{"formula": "FeAl2F9", "sg": "P-3m1, #164", "xc": "r2SCAN+U", "energy of formation [eV/atom]": -3.44}
{"formula": "Sr2Mn2CmO7", "sg": "I4/mmm, #139", "xc": "r²SCAN", "density [g/cm³]": 7.27, "energy above competing phases [meV/atom]": 6, "cohesive energy [eV/atom]": 5.63, "states at Fermi level [per eV per atom]": 0.08}